DFT results

1. RuCp2 adsorbed on α-cristobalite SiO2(101) with 4.9 single silanols per nm², coverage 0.61 per nm², intact: RPA@PBEsol//r2SCAN+rVV10 (remark: not checked against measurements) electronic adsorption energy ΔE_ads, exothermic negative -0.64 eV